DFT results

According to GLLB-SC, ScY3O6 (space group #148) (under 4 GPa pressure) has a computed band gap of 8.36 eV.
According to PBE0, Mg5S3Se2 (space group #71) has a computed band gap of 3.60 eV.
At the HSE06 level, Zn3CuSe4 (space group P-43m) shows a computed band gap of 0.00 eV.
At the B3PW91 level, high-temperature hexagonal barium aluminum oxide (+1.2% uniaxial deformation along [0001]) shows a computed band gap of 6.00 eV. Measurements on unstrained BaAl2O4 (P63) find a band gap of 5.8 eV (approximate).